1. Ta<sub>3</sub>GeSi<sub>5</sub> [C2, #5], (001) surface plane, 6.6 Å film: DFT-PBEsol work function 4.3 eV